compound  symmetry  case  theory  remark  result
ZrC  Fm-3m, No. 225  diffusion of interstitial Ag  r2SCAN meta-GGA  -  Q_Bader(Ag), lowest-energy state -0.75 e; μ(Ag) in the lowest-energy state 0 μB; defect relaxation volume in the ground state 26.9 Å³; shortest Ag–C interatomic distance in the most stable configuration 2.55 Å; shortest Ag–Zr interatomic distance in the most stable configuration 2.58 Å
RuSi  Pm-3m, No. 221  Ag diffusing by the vacancy mechanism, substituting for Si, as a complex with a vacant Si site  r2SCAN meta-GGA  -  Bader atomic charge of silver in the transition-state configuration 0.01 e; transition-state silver magnetic moment 0 μB; relaxation volume ΔV_rel at the transition state 6.7 Å³; closest Ag-Ru contact in the saddle-point configuration 2.41 Å
an extra Ag atom in amorphous SiO2 with one OH group to six Si  -  charge +1, mean over cells' lowest sites  r2SCAN meta-GGA  the glass is a bond-switching model  Bader charge on the Ag atom 0.75 e; total magnetic moment 0.0 μB
Nb4N3  I4/mmm, No. 139  diffusion of interstitial Ag  r2SCAN meta-GGA  -  Bader atomic charge of silver in the transition-state configuration -0.72 e; transition-state silver magnetic moment 0 μB; relaxation volume ΔV_rel at the transition state 21.9 Å³; closest Ag-Nb contact in the saddle-point configuration 2.31 Å; closest Ag-N contact in the saddle-point configuration 2.49 Å